Crystal & System & Functional & Remark & IP [eV] \\
\hline
SnMgSSe & sheet, +0.75% biaxial strain in its plane & r²SCAN & doubtful & 5.96 \\
PtO2 & sheet & optB88-vdW & - & 7.42 \\
BiInSnTe$_4$ & ultrathin sheet, +3% uniaxial strain along a shortest lattice vector, other dimensions held & HSEsol & doubtful & 5.05 \\
Ge2S3Se & sheet, on the lattice of Sn2S3Se & r²SCAN & - & 6.83 \\
vanadium(III) chloride & ultrathin sheet & r²SCAN & - & 6.63 \\
CdSeSnTe & ultrathin sheet, +2% biaxial strain in its plane & GGA-PBEsol & doubtful & 5.09 \\
GeS$_2$Se$_2$Sn & ultrathin sheet & HSEsol & - & 6.57 \\
B$_2$NP & ultrathin sheet, on the lattice of B2NAs & GGA-PBEsol & - & 5.51 \\
Hf3TiS8 & sheet, -1.5% biaxial strain in its plane & GGA-PBEsol & - & 5.99 \\
WS2 & sheet, -0.5% biaxial strain in its plane & r²SCAN & - & 5.88 \\
MoO$_6$W & ultrathin sheet, +1.6% biaxial strain in its plane & HSE & doubtful & 9.37 \\
GST124 & ultrathin sheet, +1% uniaxial strain along a shortest lattice vector & r²SCAN & doubtful & 5.16 \\
indium monotelluride & ultrathin sheet, on the lattice of InSe & GGA-PBEsol & - & 4.79 \\
Pb$_2$SSe & ultrathin sheet & r²SCAN & doubtful & 4.55 \\
BiSb$_3$SeTe$_5$ & ultrathin sheet, +4% uniaxial strain in its plane, at right angles to a shortest lattice vector & rSCAN & doubtful & 5.25 \\
CrO$_6$W & ultrathin sheet & GGA-PBEsol & doubtful & 8.97 \\
B$_3$InN$_2$P$_2$ & ultrathin sheet & r²SCAN & doubtful & 5.01 \\
cadmium iodide & ultrathin sheet & r²SCAN+D3(BJ) & - & 6.64 \\
HfS$_6$Sn$_2$ & ultrathin sheet, +1.2% biaxial strain in its plane & SCAN & - & 7.06 \\
BiGeSbSe$_4$ & ultrathin sheet & r²SCAN & doubtful & 5.84 \\
B$_3$GaN$_2$P$_2$ & ultrathin sheet, +2% uniaxial strain in its plane, at right angles to a shortest lattice vector, other dimensions held & HSE & doubtful & 5.78 \\
CdBr2 & sheet, on the lattice of CdCl2 & r²SCAN & - & 7.37 \\
Hf$_2$S$_3$Se & ultrathin sheet & HSE & - & 6.63 \\
indium monofluoride & ultrathin sheet & GGA-PBEsol & - & 4.83 \\